Calculated properties

Formula  Symmetry  Case  Functional  Remark  Result
reaction Ru(C2H5)Cp(CO)2* → Ru(cyclo[CCHCHCHCH])(C2H5)(CO)2* + H* on Ru(10-15) precovered with 11.8 H per nm²  -  A = 1.69 nm²  harmonic transition-state theory on r2SCAN+rVV10//rev-vdW-DF2  the same calculation in rev-vdW-DF2 missed its lab check on clean surfaces' barriers; only an estimate, as no saddle converged; may be too fast, as any rise to the separated fragments isn't counted  200 °C forward rate constant, log10(k/s⁻¹) 7.5; 300 °C forward rate constant, log10(k/s⁻¹) 8.3; 400 °C forward rate constant, log10(k/s⁻¹) 8.9; decadic logarithm of the reactive sticking coefficient at 300 °C in the absence of blocking by the layer 0.0
cleavage of C₂H₂* into CHC* and H* on CsCl-structured RuSi(110) with Ru/Si termination and 14.4 preadsorbed Si per nm²  -  A = 0.97 nm²  harmonic transition-state theory on RPBE//rev-vdW-DF2  the surface itself rearranges; an adsorbed state may be short-lived; the barrier may be too high, as the path starts above the reactants' lowest state; the barrier may be too low, as DFT didn't follow the whole path  200 °C forward rate constant, log10(k/s⁻¹) -5.7; 300 °C forward rate constant, log10(k/s⁻¹) -2.4; 400 °C forward rate constant, log10(k/s⁻¹) 0.0
isolated neutral Re–Ir atom pair  -  lowest-energy state found, with respect to the isolated atoms  scalar-relativistic PBE0  not checked against measurements  interaction potential at an internuclear distance of 0.45 Å 7590.3 eV; interaction potential at an internuclear distance of 0.5 Å 5330.1 eV; interaction potential at an internuclear distance of 0.6 Å 2693.7 eV; interaction potential at an internuclear distance of 0.7 Å 1471.5 eV; interaction potential at an internuclear distance of 0.8 Å 839.0 eV; interaction potential at an internuclear distance of 0.9 Å 490.9 eV
a-In–Ga–Zn–O with cation ratio In:Ga:Zn = 4:1:1  -  In atom (bonded to 5 O at 2.00 to 2.25 Å), quenched structure 5, no defects  LAK on r2SCAN geometries  such values missed their lab check, which had only other elements; a learned potential made the glass; the sign means little, as η is near 1  ¹¹⁵In quadrupole coupling C_Q (eQV_zz/h) -297 MHz
the gas-phase dissociative electron attachment e⁻ + GaMe3(py) → GaMe2(py)⁻ + CH3  -  py: pyridine  r2SCAN-D4//ωB97X-D3(BJ)  not checked against measurements; a ground state's spin is unsure  minimum energy thermochemically required for the reaction at 0 K 2.22 eV
isolated Ta_ad on Pt(111) (biaxial tension, ε = 1.5%)  -  -  GGA-PBEsol  the same calculation in r2SCAN+rVV10 missed its lab check on metal adatoms  adatom adsorption energy, E_ads = E(slab+atom) − E(slab) − E(atom) -9.002 eV
ZnGaInO₄  P2/m  W(In)–V(In) center, Ga and Zn ordered in rows, charge -1, spin 1/2, on the In site with 6 O at a mean 2.19 Å and the In site with 6 O at a mean 2.19 Å, about C1 symmetry, nucleus: W with 6 O at 1.81 to 2.16 Å, part of the defect and with the most spin  HSE06 hybrid DFT  transition-metal guests' couplings missed their lab check; sensitive to the k-mesh; much of the isotropic part may be the PAW potential's error; the PAW potential made test molecules' isotropic parts too large; the orbital term is left out, and may be large; the isotropic part lacks core polarization; in a test radical the isotropic part was over 25% off the all-electron value  smallest-magnitude principal value of A(¹⁸³W) -97.0 MHz; ¹⁸³W hyperfine tensor principal value of intermediate magnitude -100 MHz; largest-magnitude principal value of the ¹⁸³W hyperfine tensor -203 MHz
C54-TiSi₂(001), restructured from the clean surface, after adsorbing 11.5 I per nm²  -  cell area 1.57 nm²  r2SCAN+rVV10  a rebuilt layer, which a real surface needn't reach  mean net atomic charge (Bader) before modification, surface Ti that gains 2 added I neighbors 1.24 e; mean Bader charge of surface Ti bonded to 2 added I, after modification 1.32 e; mean back-bond length before the modification step for surface titanium that takes up 2 added I (only bonds to silicon and titanium that remain intact) 2.603 Å; mean bond distance ⟨r⟩ after surface treatment for the surviving backbonds to Si and Ti of a surface Ti atom with 2 newly attached I 2.699 Å
wurtzite GaN  -  Cd(Ga)–Fe(Ga) center, charge -1, spin 5/2, about Cs symmetry, nucleus: Cd with 4 N at 2.17 to 2.19 Å, part of the defect, 3.19 Å from the atom with the most spin  r2SCAN on HSE06 geometries  -  N↑ − N↓ in the atom's Voronoi cell 0.013 electrons
gas-phase protolysis WH2Cp2 + CH3C(O)OH → WH2(CH3C(O)O)Cp + CpH  -  -  ωB97X-D3(BJ)  -  entropy of reaction at 298 K and 1 bar 26.4 J/(mol K); zero-point vibrational energy contribution to the heat of reaction -8.0 kJ mol⁻¹
additional Ag atom in phosphosilicate glass (PSG) containing one P atom for every eight Si atoms  -  q = +1 e, averaged over the simulation cells  PBEsol on r2SCAN geometries  not checked against measurements; the glass is a bond-switching model  energy barrier to migrate 10 Å from the most stable site 1.00 eV
vapor-phase exchange reaction [Ti(CH₃CH(CH₃)O)4] + Si₂H₆ → [TiH(CH₃CH(CH₃)O)3] + CH₃CH(CH₃)OSiH₂SiH₃  -  -  transition-state theory with Eckart tunneling on PBE0-D3(BJ)//ωB97X-D3(BJ)  not checked against measurements  log₁₀ of the rate coefficient in cm³ molecule⁻¹ s⁻¹ at 100 °C in the high-pressure limit -22.2; log₁₀ of the rate coefficient in cm³ molecule⁻¹ s⁻¹ at 200 °C in the high-pressure limit -20.9; log₁₀ of the rate coefficient in cm³ molecule⁻¹ s⁻¹ at 300 °C in the high-pressure limit -20.0; log₁₀ of the rate coefficient in cm³ molecule⁻¹ s⁻¹ at 400 °C in the high-pressure limit -19.3